Q: What does optPBE-vdW give for Fe5Pt3 (I-4m2)?
A: The net spin moment is 1.9 μB per atom.

Task: estimate the PBEsol+SOC result for CoCuPt4Ru2 (P4/mmm, no. 123).
Answer: net spin moment 0.5 μB per atom

Q: What does r2SCAN give for Ti2FeIr2CuGa2 (P-4m2)?
A: The net spin moment is 0.2 μB per atom.

Q: What does HSE12s give for RbCuMnTe2 (I-4m2) (-1.2% uniaxial strain along [001])?
A: The net spin moment is 1.0 μB per atom.

Task: estimate the mBEEF result for AlCo2Mn (P4/mmm, no. 123).
Answer: net spin moment 1.1 μB per atom
Experimentally, AlCo2Mn (Fm-3m) has a saturation moment per atom of 1 μB.

Q: What does HISS give for C8Cr3Hf2Ta3 (P2/m, no. 10) (+4.5% [001] uniaxial strain, lateral dimensions fixed)?
A: The net spin moment is 0.5 μB per atom.

Task: estimate the LDA result for Cu2FeGa (Fm-3m, no. 225) (under 6 GPa).
Answer: net spin moment 0.6 μB per atom

Q: What does HSE06 give for Co2O4PdSi (Fmm2, no. 42) (+3% isotropic strain within the (001) plane)?
A: The net spin moment is 0.8 μB per atom.

Q: What does PBEsol give for Magnéli phase O17V9 (+1.5% isotropic strain within the (001) plane)?
A: The net spin moment is 0.4 μB per atom.

Q: What does PBEsol give for CoFeMn2Ni2 (P3m1, no. 156) (using the Mn2FePtNi2 cell parameters)?
A: The net spin moment is 2.1 μB per atom.

Q: What does PBEsol give for VMnIrRh (Pmmm) (remark: doubtful)?
A: The net spin moment is 0.4 μB per atom.

Task: estimate the r2SCAN result for BaCoNi3O8 (R-3m, no. 166) (using the CaCoNi3O8 cell parameters).
Answer: net spin moment 0.1 μB per atom

Task: estimate the HISS result for Ru2FeAl (Fm-3m) (remark: not the ground state).
Answer: net spin moment 1.1 μB per atom

Task: estimate the PBEsol result for GdH3 (P63/mmc, no. 194) (+2% isotropic strain within the (0001) plane).
Answer: net spin moment 1.7 μB per atom

Task: estimate the HSE06 result for In2PbFeCl6 (R-3) (-0.8% uniaxial strain along [11-20]).
Answer: net spin moment 0.4 μB per atom

Task: estimate the HSE06 result for O6Rh2Sr (P-31m, no. 162).
Answer: net spin moment 0.4 μB per atom

Task: estimate the PBEsol result for Co3Pt8 (C2/m) (on the lattice of Co3Ni8) (remark: doubtful).
Answer: net spin moment 0.5 μB per atom

Task: estimate the r2SCAN result for LuVPO (Pmma) (+1% biaxial strain in the (100) plane).
Answer: net spin moment 0.0 μB per atom

Q: What does PBEsol give for HfMoS6Ti (R3, no. 146)?
A: The net spin moment is 0.2 μB per atom.

Q: What does PBEsol+SOC give for Co2Fe9Mn (P4/mmm, no. 123)?
A: The net spin moment is 2.3 μB per atom.

Q: What does PBEsol+SOC give for Li2MoF6 (P312) (-0.5% biaxial strain in the (0001) plane)?
A: The net spin moment is 0.2 μB per atom.

Q: What does r2SCAN give for LaMnNSi (P4/nmm, no. 129) (-3.6% [001] uniaxial strain, lateral dimensions fixed)?
A: The net spin moment is 0.5 μB per atom.

Q: What does r2SCAN give for CoFe4In2 (R-3m, no. 166) (ε_[0001] = +1.5%, uniaxial)?
A: The net spin moment is 1.6 μB per atom.

Q: What does PBEsol give for perovskite-type Mn4C (Pm-3m) (+2.4% uniaxial strain along [001]) (remark: doubtful)?
A: The net spin moment is 0.0 μB per atom.

Task: estimate the HSE06 result for Fe5NiPt4 (Pmmm, no. 47) (+2.4% isotropic strain within the (001) plane).
Answer: net spin moment 1.9 μB per atom

Task: estimate the mBJ result for AlF6NiTl (P312, no. 149).
Answer: net spin moment 0.2 μB per atom

Task: estimate the r2SCAN result for CuVZn2 (P4/mmm, no. 123) (remark: not the ground state).
Answer: net spin moment 0.5 μB per atom

Task: estimate the HSE03 result for AuFe8 (Immm, no. 71) (ferromagnetic order).
Answer: net spin moment 2.6 μB per atom

Q: What does LDA (VWN) give for CoTi (Pm-3m, no. 221) (+2% isotropic strain within the (110) plane)?
A: The net spin moment is 0.0 μB per atom.

Q: What does r²SCAN+D3(BJ) give for C26H12Br4FeO2S12 (C2/c) (+2% biaxial strain in the (001) plane)?
A: The net spin moment is 0.1 μB per atom.

Task: estimate the LDA result for Co6SiSb (P4/mmm) (-2.25% uniaxial strain along [001]).
Answer: net spin moment 0.2 μB per atom

Task: estimate the HISS result for GePt2Pu2 (P4/mbm, no. 127) (remark: not the ground state).
Answer: net spin moment 2.0 μB per atom